First-principles data

* ZrS$_2$ (P$\bar{3}$m1, #164), 1T polytype, in shear on (0001) along [-1100], other stresses relaxed: r²SCAN+rVV10 (remark: the indices depend on the axes' setting, which may be turned 180° about c from the usual one) length of the most stretched Zr–S bond at 0% shear strain 2.566 Å, length of the most stretched Zr–S bond at 1.4% shear strain 2.566 Å, length of the most stretched Zr–S bond at 3.5% shear strain 2.566 Å, length of the most stretched Zr–S bond at 7% shear strain 2.567 Å, length of the most stretched Zr–S bond at 10.5% shear strain 2.567 Å, length of the most stretched Zr–S bond at 12.2% shear strain 2.567 Å